First-principles data

At the GGA-PBEsol level, ZnHgTe2 (P-4m2) shows an a-axis lattice constant of 4.431 Å, a c-axis length of 6.311 Å, a mass per unit volume of 6.984 g cm⁻³ and a mean nearest-neighbor separation of 2.682 Å.
According to GGA-PBEsol, Ag1 Al1 Cu1 Pt1 (Pmmm) has an a-axis lattice constant of 3.601 Å, a lattice constant b of 3.851 Å, a c-axis length of 4.090 Å, a mass per unit volume of 11.52 g cm⁻³ and a mean nearest-neighbor separation of 2.636 Å.